Computed values

PET-OMAD-S (machine-learned potential) predicts that CoAuO₂ in No. 166 has an average volume per atom of 10.7 A^3/atom.